LiBaBi [P4/nmm]; HSE06 hybrid DFT; cell volume per atom 32.5 A^3/atom
GaAlSe3 [Cmc2_1]; HSE06+D3; cell volume per atom 23.0 A^3/atom